## ZrSi7C8 (R3m)
DFT-PBE results
formation energy per atom: -0.17 eV/atom

## AlBN2 (P3m1)
DFT-PBEsol results
lattice parameter a: 2.851 angstrom
unit-cell edge length c: 4.669 angstrom
density ρ: 3.324 g/cc
average nearest-neighbor distance ⟨dNN⟩: 1.641 angstrom
shortest N nearest-neighbour distance: 1.518 angstrom
maximum first-shell bond length around nitrogen: 1.891 angstrom

## Hf3Si3N8 (R3), at the lattice parameters of Ge3Si3N8
DFT-PBEsol results
average nearest-neighbor distance ⟨dNN⟩: 1.838 angstrom
Hf-site bond length averaged over the 4 nearest neighbours: 2.015 angstrom

## HfWO4 (P21), +4.5% shear strain between [100] and [010]
DFT-PBEsol results
ΔE vs. the undeformed cell: 8.000 meV atom⁻¹
σ_shear: 5.220 GPa

## RbAgO (I4/mmm)
DFT-PBEsol results
me*: 0.50 m₀

## W3GeSi5 (Imm2)
DFT-PBEsol results
remark: doubtful: it includes the strain energy of another functional's geometry
formation energy per atom: -0.36 eV/atom

## CrMoCN (P-6m2), at p = 2 GPa
PET-MAD-S 1.6 (machine-learned potential) results
mean atomic volume: 9.2 Å^3/atom

## Ga2Al3NP4 (Cm), ε_biax = -1% in the (100) plane
DFT-PBEsol results
lattice parameter a: 12.31 angstrom
b: 3.669 angstrom
unit-cell edge length c: 9.014 angstrom
density ρ: 3.367 g/cc
average nearest-neighbor distance ⟨dNN⟩: 2.176 angstrom
shortest N nearest-neighbour distance: 1.915 angstrom

## ZrVSe4 (Pc)
SevenNet-l3i5 (machine-learned potential) results
remark: doubtful: it relaxed to a cell whose proportions differ from the given one's by over 8%
formation energy per atom: -0.82 eV/atom

## YMnCo (Imma), ε_biax = +2% in the (001) plane
DFT-PBEsol results
density of states within about 0.2 eV of the Fermi energy: 1.019 states/eV per atom
spin polarization around the Fermi energy: -4.13 %
maximum site-projected spin moment: 2.278 Bohr magnetons
ΔE vs. the undeformed cell: 5.295 meV atom⁻¹
mean in-plane stress (negative in compression): 2.824 GPa

## Ag3Cu2NiSn2 (Pm), ε_biax = -1.5% in the (001) plane
DFT-PBE results
lattice parameter a: 4.962 angstrom
b: 4.497 angstrom
unit-cell edge length c: 5.955 angstrom
density ρ: 9.334 g/cc
average nearest-neighbor distance ⟨dNN⟩: 2.746 angstrom
shortest Cu nearest-neighbour distance: 2.691 angstrom

## YInSi2O7 (C2), uniaxially strained by -1% along [001]
DFT-PBE results
maximum first-shell bond length around indium: 2.220 angstrom
⟨ε⊥⟩: 0.334 %

## Sn3Si4C3Ge4 (R3m)
DFT-PBEsol results
density of states within about 0.4 eV of the Fermi energy: 0.276 states/eV per atom

## Zr3Ta5C8 (R-3m), uniaxially strained by -0.8% along [0001]
DFT-PBEsol results
⟨ε⊥⟩: 0.208 %

## Y2ScInN4 (Cm)
DFT-PBE results
hole effective mass mh* harmonically averaged over directions: 0.552 m₀

## MnFe3 (P-6m2)
MEAM (force field) results
mean atomic volume: 11.9 Å^3/atom

## Ga5AlN5P (P3m1), at p = 8 GPa
DFT-PBEsol results
density of states within about 0.4 eV of the Fermi energy: 0.057 states/eV per atom

## InGa5Al2N8 (Cm)
DFT-PBE results
hole effective mass mh* harmonically averaged over directions: 0.587 m₀

## MgZnSe2 (Cm), uniaxially strained by -2.4% along [001]
DFT-PBE results
hole effective mass mh* harmonically averaged over directions: 0.411 m₀
ΔE vs. the undeformed cell: 2.538 meV atom⁻¹
uniaxial normal stress (compression negative): -1.229 GPa

## ZrCu (R-3m)
SevenNet-l3i5 (machine-learned potential) results
remark: doubtful: it relaxed to a cell whose proportions differ from the given one's by over 8%
formation energy per atom: 0.19 eV/atom

## In2GaAlO6 (P-6m2)
PBE+D3(BJ) results
bulk modulus: 173 GPa

## GaAlSb2 (R3m), -2.4% biaxial strain in the (0001) plane
DFT-PBEsol results
ΔE vs. the undeformed cell: 12.92 meV atom⁻¹
mean in-plane stress (negative in compression): -3.036 GPa

## Sn2SSe (Pmm2), -2% biaxial strain in the (001) plane
PBE+rVV10L results
ΔE vs. the undeformed cell: 6.903 meV atom⁻¹
mean in-plane stress (negative in compression): -2.148 GPa

## HfN (hafnium nitride) (P6_3/mmc), ε_biax = +1% in the (0001) plane
DFT-PBEsol results
remark: doubtful
⟨vF⟩: 4.827 10⁵ m/s